Formula	Space group	System	Theory	Remark	Result
Be2Cd3SSe4	Imm2	-	r²SCAN	-	lowest zone-centre optic mode frequency (negative when imaginary) 41.05 cm-1; mean clamped-ion dielectric constant 6.000; zero-frequency electronic refractive index (directional average) 2.450
Ba2LuWO6	C2/m	-	GGA-PBEsol	-	lowest zone-centre optic mode frequency (negative when imaginary) 79.46 cm-1
B2AsSb	P-4m2	+1.5% shear strain between [100] and [001]	r²SCAN	-	lowest zone-centre optic mode frequency (negative when imaginary) 161.2 cm-1; orientation-averaged phonon thermal conductivity at 300 K 288.6 W/m·K; κL perpendicular to c at 300 K 329.9 W/m·K; lattice contribution to the c-axis thermal conductivity at 300 K 206.0 W/m·K; orientation-averaged phonon thermal conductivity at 300 K for isotopically pure material 389.7 W/m·K
Hf2TiSe4Te2	P3m1	+2.25% shear strain between [11-20] and [0001]	rVV10	-	lowest zone-centre optic mode frequency (negative when imaginary) 15.92 cm-1
Co2N	Pnnm	+5.4% shear strain between [010] and [100]	GGA-PBEsol	-	lowest zone-centre optic mode frequency (negative when imaginary) 111.2 cm-1
Pd5ZnSe	P4/mmm	-	PET-OMat-S (machine-learned potential)	-	lowest zone-centre optic mode frequency (negative when imaginary) 76.92 cm-1
H2SO4	C2/c	at 1.5 GPa	DFT-LDA	-	lowest zone-centre optic mode frequency (negative when imaginary) 50.96 cm-1
TaNb3V4Al4	Pmm2	+1% biaxial strain in the (001) plane, other dimensions held	r²SCAN	-	lowest zone-centre optic mode frequency (negative when imaginary) 93.21 cm-1
InGa2B2P5	R3m	-	GGA-PBEsol	-	lowest zone-centre optic mode frequency (negative when imaginary) 49.27 cm-1
Cr2Zn	I4/mmm	-	HSE	not the ground state; doubtful	lowest zone-centre optic mode frequency (negative when imaginary) -72.59 cm-1
SnBiSe3	R-3	-	PET-OMat-S+D3(BJ) (machine-learned potential)	-	lowest zone-centre optic mode frequency (negative when imaginary) 28.08 cm-1
Y2PtAg	Amm2	-	PET-OMat-S (machine-learned potential)	-	lowest zone-centre optic mode frequency (negative when imaginary) 75.87 cm-1